First-principles data

TlGaAlSb3 (space group Imm2) / PBEsol / volume 31.3 Å³ per atom
GeSSe, sheet, +4% biaxial strain in its plane / HSE06 (remark: doubtful: it includes the strain energy of another functional's geometry) / elastic strain energy 52.18 meV/atom
NiSe (space group P4/nmm) / LDA (remark: doubtful: it includes the strain energy of another functional's geometry) / relative energy vs. the R3m polymorph 94.03 meV/atom
ScAlIn2N4 (space group P2/m), -2% biaxial strain in the (001) plane / PBE (remark: without LO-TO splitting) / ω_max(Γ) 642 cm^-1
NaLaTi2O6 (space group Fm-3m), at 12 GPa / PBE / volume 11.2 Å³ per atom
MnFeCo2Ni4 (space group Pmm2), -2% uniaxial strain along [100] / PBE / longest Co–neighbour distance in the first coordination sphere 2.557 Å / mean lateral strain ε_lat 0.724 %
Ga4Al2N3As3 (space group P3m1) / rev-vdW-DF2 / mean density of states in a window of roughly ±0.4 eV centred on EF 0.081 states/eV per atom
Fe4Co3Ni (space group P4/mmm), +3.38% shear strain between [100] and [001] / LDA / mean density of states in a window of roughly ±0.2 eV centred on EF 1.064 states/eV per atom / spin polarization near EF -72.42 % / maximum local spin moment 2.658 μB